Calculated properties

gaseous ReO3Br, name: bromotrioxorhenium by G0W0@ωB97X-D3(BJ)//ωB97X-D3(BJ) (remark: not checked against measurements) -> binding energy of occupied level 1 counted down from the HOMO, degenerate levels counted once 12.0 eV, binding energy of occupied level 2 counted down from the HOMO, degenerate levels counted once 12.3 eV, binding energy of occupied level 3 counted down from the HOMO, degenerate levels counted once 12.8 eV, binding energy of occupied level 4 counted down from the HOMO, degenerate levels counted once 13.1 eV, binding energy of occupied level 5 counted down from the HOMO, degenerate levels counted once 14.3 eV, binding energy of occupied level 6 counted down from the HOMO, degenerate levels counted once 15.6 eV
HfC (Fm-3m), (111) surface, 16.1 Å slab, with a stepped cut in a cell of 6.56 × 6.56 Å at 60°, on one of the slab's two faces, for the C atom 0.40 Å below the outermost atom by DFT (r2SCAN) (remark: r2SCAN probably overstates the clean faces' magnetism; may depend on the slab's thickness) -> QTAIM atomic charge -0.66 e, shortest C-C interatomic distance 1.332 angstrom, local magnetic moment 0.01 μ_B
cubic BAs (F-43m), pulled along [111] under a steady isostatic pressure of 8 GPa, otherwise free to deform, stress and strain zeroed after pressurization by DFT (r2SCAN) -> true tensile stress at 1% strain 3.82 GPa, true tensile stress at 2.5% strain 9.22 GPa, true tensile stress at 5% strain 17.4 GPa, true tensile stress at 7.5% strain 24.4 GPa, true tensile stress at 10% strain 30.1 GPa, true tensile stress at 12.5% strain 34.3 GPa
cubic Rh (Fm-3m), substitutional-interstitial Ti-C pair (Ti on the Rh site), 108-atom host supercell by DFT (r2SCAN) -> Ti–C distance in the lowest-energy configuration found 3.36 angstrom
gallium-doped ZrO2 in the polar Pca2_1 phase, Ga on 6.25% of cation sites with compensating V_O on 1.56% of O sites, on a (001) polar-phase template at +2% epitaxial strain, in its own energetically favored orientation, one Zr30Ga2O63 quasirandom configuration by r²SCAN+rVV10 -> average Bader charge per Ga atom 2.00 e, average Bader charge per Zr atom 2.69 e, average Bader charge per O atom -1.34 e
alpha-cristobalite SiO2 (101) surface carrying 4.9 × 10¹⁴ single silanols/cm², band of the O-H stretch of weakly hydrogen-bonded OH bonded to Si (the higher in wavenumber of 2 such; one mode per cell) at the reacting site after the step O-MoOCl3* + NH3 → O-MoOCl2(NH2)* + HCl (earlier: MoOCl4 binds at O-H and loses Cl as HCl), A_cell = 1.6 nm² by rev-vdW-DF2 (remark: the product may have lower forms) -> average length of the stretching bonds 0.975 angstrom
Ta(110) with its terrace covered by 3.3 Cl per nm², etch step *TaCl2 + *Cl → TaCl3(g) (the Ta is an adatom, and takes Cl from the terrace), A = 1.23 nm² per surface cell by rev-vdW-DF2//r²SCAN+rVV10 (remark: not checked against measurements; other bonds change too) -> energy of reaction with the products at infinite separation 5.17 eV, E_rxn to the adsorbed product state 0.21 eV, product desorption energy 4.96 eV, E_des (from the most stable adsorbed form found) 4.86 eV
α-Al2O3 (R-3c), Si on Al's site next to Y on Al's site, charge 0, spin 1/2, about C3 symmetry, nucleus: Al with 6 O at 1.83 to 2.01 Å, 3.39 Å from the atom with the most spin, mean of 3 alike by PBEsol on HSE06 geometries (remark: this charge is never the stable one) -> e²qQ/h of ²⁷Al 3.14 MHz, local spin population from Voronoi analysis 0.003 electrons
cubic SrTiO3 (Pm-3m), As dopant on an O site, Δμi = 0 for all elements, relative to the elemental phases by rev-vdW-DF2 with HSE06 band edges (remark: not checked against measurements) -> energy of defect formation with the Fermi level at the gap centre 5.30 eV, equilibrium charge state for a mid-gap Fermi level 5 e
loss of one H atom from adsorbed H2O to the Mo(110) surface, leaving OH* and H*, at an iodine precoverage of 6.2 atoms per nm², lateral cell area: 1.12 nm² by r²SCAN+rVV10//rev-vdW-DF2 (remark: not checked against measurements) -> ΔE_rxn (species adsorbed separately) -1.24 eV
monoclinic Al7BN8 (Cm), interstitial K, ordered alloy by DD-RSH-CAM (remark: a lower state may be missing; the guest may have taken a host atom's site; the carriers may be the host's own; a further charge may be stable; this method missed its lab check) -> q_min (lowest stable charge state) 0.00 e
the reaction NiCp(NO)* → Ni(cyclo[CCHCHCHCH])(NO)* + H* on Al/Ni-terminated NiAl(110) precovered with 3.0 (Cp) per nm², 1.64 nm² cell by harmonic transition-state theory on optB88-vdW//rev-vdW-DF2 (remark: the same calculation in rev-vdW-DF2 missed its lab check on clean surfaces' barriers; may be too fast, as any rise to the separated fragments isn't counted) -> lg(k_fwd/s⁻¹) at 200 °C -5.5, lg(k_fwd/s⁻¹) at 300 °C -2.2, lg(k_fwd/s⁻¹) at 400 °C 0.1